Simulation summary

B2 RuGa [Pm$\bar{3}$m]; vdW-DF-cx; density of states N(E) averaged over approximately E$_{F}$ ± 0.2 eV: 0.932 states/eV per atom; mean Fermi speed: 4.660 10⁵ m/s